Computed values

diamond cubic Si in Fd-3m, interstitial Re, charge 0, spin 1/2, about D2 symmetry, nucleus: Si with 4 Si at 2.35 to 2.39 Å and 1 Re at 2.72 Å, 2.72 Å from the atom with the most spin, mean of 2 alike, the lower in axial coupling's size of 2 such by HSE06 hybrid DFT (remark: rough, as it's sensitive to the k-mesh; the isotropic part lacks core polarization) → ²⁹Si principal hyperfine coupling constant (smallest in magnitude) 11.7 MHz, ²⁹Si principal hyperfine coupling constant (intermediate in magnitude) 13.3 MHz, ²⁹Si HF tensor principal value Aii (largest in magnitude) 14.0 MHz
4H-silicon carbide, substitutional Ag on the Si site, 4H polytype, charge +1, spin 1, on the hexagonal site of Si, about C1 symmetry, nucleus: Si with 4 C at 1.86 to 1.89 Å, 1.86 Å from the atom with the most spin by HSE06 hybrid DFT (remark: the isotropic part lacks core polarization) → ²⁹Si principal hyperfine coupling constant (smallest in magnitude) 11.3 MHz, ²⁹Si principal hyperfine coupling constant (intermediate in magnitude) 11.5 MHz, ²⁹Si HF tensor principal value Aii (largest in magnitude) 11.8 MHz